DFT results

| Crystal | Space group | Case | Functional | Remark | Result |
|---|---|---|---|---|---|
| MnFe6 | C2/m | +1% uniaxial strain along [010] | MACE-MPA-0 (machine-learned potential) | not the ground state | energy relative to the unstrained structure 0.470 meV atom⁻¹; σ (uniaxial, tension positive) 1.190 GPa |
| cubic perovskite strontium stannate | - | +1.5% biaxial strain in the (111) plane | rigid-ion Morse (force field) | - | energy relative to the unstrained structure 5.535 meV atom⁻¹; average in-plane stress (tensile positive) 4.305 GPa |
| NaCl-type tin selenide | - | +2.25% biaxial strain in the (111) plane, other dimensions held | AM05 | - | energy relative to the unstrained structure 9.848 meV atom⁻¹; average in-plane stress (tensile positive) 2.499 GPa |
| NaB6C | Amm2 | +3% biaxial strain in the (001) plane, other dimensions held | r²SCAN | - | energy relative to the unstrained structure 20.42 meV atom⁻¹; average in-plane stress (tensile positive) 12.87 GPa |
| Sr3MnN3 | P63/m | +1% biaxial strain in the (0001) plane | PET-OMat-S (machine-learned potential) | - | energy relative to the unstrained structure 0.613 meV atom⁻¹; average in-plane stress (tensile positive) 0.471 GPa |
| RhVTi | P2/c | -1.5% biaxial strain in the (001) plane | PET-OMAD-S (machine-learned potential) | - | energy relative to the unstrained structure 5.175 meV atom⁻¹; average in-plane stress (tensile positive) -3.908 GPa |
| Ba3Sn2O7 | Cmmm | -2.4% biaxial strain in the (100) plane, other dimensions held | rigid-ion Morse (force field) | - | energy relative to the unstrained structure 13.73 meV atom⁻¹; average in-plane stress (tensile positive) -6.684 GPa |
| Ba3NiRu2Ir3As6 | F222 | +2.4% biaxial strain in the (100) plane | MACE-MPA-0 (machine-learned potential) | - | energy relative to the unstrained structure 10.11 meV atom⁻¹; average in-plane stress (tensile positive) 2.930 GPa |
| Hg4CdZnS2Se4 | Cm | +4.5% biaxial strain in the (100) plane | Stillinger-Weber (force field) | - | energy relative to the unstrained structure 30.45 meV atom⁻¹; average in-plane stress (tensile positive) 4.041 GPa |
| ZnHg3S2Te2 | P3m1 | -1.2% biaxial strain in the (0001) plane | GGA-PBEsol | - | energy relative to the unstrained structure 2.332 meV atom⁻¹; average in-plane stress (tensile positive) -1.047 GPa |
| MoGe2 (molybdenum digermanide) | P6_222 | +1.5% biaxial strain in the (0001) plane, other dimensions held | r2SCAN0 | - | energy relative to the unstrained structure 8.744 meV atom⁻¹; average in-plane stress (tensile positive) 6.127 GPa |
| H6SeSBr2 | R3m | -0.5% biaxial strain in the (0001) plane | MACE-MPA-0+D3(BJ) (machine-learned potential) | - | energy relative to the unstrained structure 0.065 meV atom⁻¹; average in-plane stress (tensile positive) -0.124 GPa |